r2SCAN+rVV10 gives the reaction Hf-O + H2 → Hf-H + H-O of one molecule with one Hf-O bond in amorphous HfSiO$_4$ network (at one 2.24 Å bond picked as typical, with the attacked Hf bonded to 6 O, and the leaving O to 1 Si and 2 Hf at angles of 104° and 127° to the bond, in the product) (remark: a learned potential made the glass; other bonds change too; the attacked bond doesn't fully break) a distance between the attacked Hf and the leaving O of 2.58 Å, a distance between the attacked Hf and the attacking H of the molecule of 2.03 Å, an interatomic distance between the reacting molecule's attacking H and the migrating H of 2.60 Å and an internuclear distance r from the migrating H to the leaving-group O of 0.98 Å.
CCSD(T)//ωB97X-D3(BJ) gives the gas-phase dissociation NEt2 → NEt + C2H5 (parent molecule: diethylaminyl radical) (remark: not checked against measurements) a bond dissociation energy at 0 K of 3.13 eV.
r2SCAN+rVV10 gives initially bare α-Al2O3(0001), after adsorbing 15.3 HCl per nm² (1.37 nm² cell) (remark: a rebuilt layer, which a real surface needn't reach) a valence-band maximum (VBM) of the upper half-slab on the absolute vacuum scale of -7.89 eV and a LUMO level of the upper half of the slab relative to vacuum of -2.94 eV.
optB88-vdW//rev-vdW-DF2 predicts that Mo(CO)5(a) → Mo(CO)4(a) + CO(a) on the molybdenum (110) surface (remark: the same calculation in rev-vdW-DF2 missed its lab check; the barrier may be too low, as DFT didn't follow the whole path) has an activation barrier relative to the adsorbed reactant of 0.21 eV.
r2SCAN+rVV10 gives monoclinic HfO$_2$, space group P21/c, with Gd on 3.12% and Nb on 3.12% of cation sites (fully relaxed, single Hf$_{30}$GdNbO$_{64}$ SQS) (remark: not checked against measurements) a total energy difference with respect to the polar Pca2_1 polymorph of -39.0 meV per formula unit.
PBE0-D3(BJ)//ωB97X-D3(BJ) predicts that the gas-phase dissociative electron attachment e⁻ + Nb(SH) → Nb + SH⁻ (remark: not checked against measurements) has a thermochemical onset at 0 K of 1.35 eV.
HSE06 ΔSCF on r2SCAN+rVV10 geometries gives a surface Si atom (bonded to 3 Si, and to O of the adsorbate; 0.3 Å below the adsorbate-free surface's top heavy atom) beside reacted SiMe3(OH) (split into C3H9Si (on Si) and OH (on Si)) on bare Si(100) p(2×2) surface with tilted dimers (coverage = 0.85/nm2) (remark: its lab check passed, but had no case like this; other products may be lower) a Si 2p3/2 core-level binding energy (CLBE, from the surface's pre-adsorption vacuum level, aligned to one measured peak) of 105.04 eV and a XPS chemical shift of Si 2p3/2 from the substrate component of 0.74 eV.
r2SCAN+rVV10 predicts that a short-circuited SrVO$_3$(001)/Hf$_{0.5}$Zr$_{0.5}$O$_2$(001)/SrVO$_3$(001) capacitor with a polar Pca2_1 film and SrO-terminated electrodes (8 cation planes thick, ordered alloy, cubic perovskite SrVO3 strained to fit the film, abrupt single-domain model, polarization counted from cubic fluorite, planes counted from the interface that the polarization points away from) (remark: not checked against measurements; the electrode is strained by up to 6.8%) has an out-of-plane polar displacement of cations relative to anions in cation layer 2 of 0.33 Å, an out-of-plane polar displacement of cations relative to anions in cation layer 3 of 0.33 Å, an out-of-plane polar displacement of cations relative to anions in cation layer 4 of 0.33 Å, an out-of-plane polar displacement of cations relative to anions in cation layer 5 of 0.33 Å, an out-of-plane polar displacement of cations relative to anions in cation layer 6 of 0.34 Å and an out-of-plane polar displacement of cations relative to anions in cation layer 7 of 0.37 Å.
transition-state theory on optB88-vdW//r2SCAN+rVV10 (no better than guessing on published processes) gives the initial uptake of Mo(CO)6 after the inhibitor pyridine (100 Pa; a layer with a one-molecule gap in each cell wherever it stays) on bare Mo(110) versus amorphous Si$_3$N$_4$ with 4.3 NH$_2$ and 4.3 NH per nm² (P$_{prec}$ = 10 Pa) (remark: r2SCAN+rVV10 missed its lab check on sticking probabilities; first steps on ideal surfaces, not a film's selectivity; one patch of a glass that a learned potential made; the slab has a lower form; this approach missed its lab check on selectivity; uptake on Mo(110) is rough) an orders of magnitude by which uptake on Mo(110) is faster than on Si$_3$N$_4$ at 150 °C of 7.3, an orders of magnitude by which uptake on Mo(110) is faster than on Si$_3$N$_4$ at 250 °C of 5.6 and an orders of magnitude by which uptake on Mo(110) is faster than on Si$_3$N$_4$ at 350 °C of 4.2.
rev-vdW-DF2 with HSE06 band edges gives interstitial H in Ta3N5 (space group Cmcm) (with the pure elements as reservoirs) (remark: a lower state may be missing; not checked against measurements) a ΔH$_f$ (E$_F$ = E$_{VBM}$ + E$_g$/2) of -0.30 eV and an energetically most favorable charge state, Fermi level halfway between VBM and CBM of 1 e.
PBEsol gives an O vacancy in a stack of amorphous Ta2O5 between TiN(001) electrodes (2.1 Å from the electrode's outer plane at interface 1, at a site bonded to 2 Ta + 1 Ti, 8.6×10¹³ per cm²) (remark: one site in one model; the oxide holds a little charge at the Fermi level; only its sign was checked against measurements) a change in n-type Schottky barrier height, ΔSBH_n (positive with rising EWF) of -0.15 eV.
RPBE//r2SCAN+rVV10 gives the etch step (*Si)2(*SiH)Ge(OH) + H2O(g) → (*Si)2Ge(OH)2 + *SiH2 (H2O breaking the Ge-Si dimer bond) on Si$_{0.5}$Ge$_{0.5}$(100)-(2×1):H (one H per dimer atom) (1.22 nm² slab cell, reaction at the Ge with starting bonds of 1.81 Å to O and 2.40, 2.42 and 2.46 Å to Si, of which the 2.46 Å one is cleaved) (remark: r2SCAN+rVV10 missed its lab check on barriers; one random arrangement of the alloy) a forward barrier from the adsorbed state of 1.48 eV, an E$_{TS}$ (relative to separated reactants) of 1.42 eV and a reverse barrier height of 1.14 eV.
LC-ωPBE predicts that a Si dangling bond back-bonded to three O atoms near the interface of SiO$_2$ on the polar (0001) and (000-1) faces of 4H-SiC (4.6 Å into the amorphous SiO2 from interface 1, the Si face, (0001), of 4H-SiC against SiO2, total charge 0, reaction: Si• + HF → Si-F + H) (remark: one path at one site in one model; the released atom ends up bonded, not free; an end point may not be fully relaxed; the reactants have a lower arrangement; not checked against measurements) has an initial-state energy on the reaction path, measured from the bare neutral dangling bond and isolated HF of -0.06 eV.
r2SCAN+rVV10 predicts that Sb substitutional at the Mo site of freestanding single-layer 2H-MoS$_2$ (remark: a lower bound, as the guest's own compounds aren't counted; not checked against measurements) has a neutral defect formation energy under Mo-rich conditions, with μ_Sb referenced to solid Sb of 5.78 eV and a neutral defect formation energy under S-rich conditions, with μ_Sb referenced to solid Sb of 3.00 eV.
rev-vdW-DF2 gives BC adsorbed on Ru(10-15) a shortest adsorbate-to-substrate B–Ru bond distance of 2.10 Å, a shortest adsorbate-to-substrate C–Ru bond distance of 1.90 Å and an intra-adsorbate B–C bond length of 1.47 Å.
ωB97M-V//r2SCAN+rVV10 predicts that the reaction N-H* + Ru(EtCp)(dmpd) → N-Ru(EtCp)* + Hdmpd (Ru(EtCp)(dmpd) = (2,4-dimethylpentadienyl)(ethylcyclopentadienyl)ruthenium) on amorphous Si3N4 with 4.3 NH2 and 4.3 NH per nm² (1.16 nm² cell) (remark: r2SCAN+rVV10 missed its lab check on barriers; crowded by its periodic images; its edge-sharing tetrahedra may be unusually reactive; one patch of a glass that a learned potential made; the saddle may be that of another motion; the slab has a lower form) has an activation energy E$_a$ referenced to the adsorbed state of 1.58 eV and an apparent activation energy relative to the separated reactants of 0.49 eV.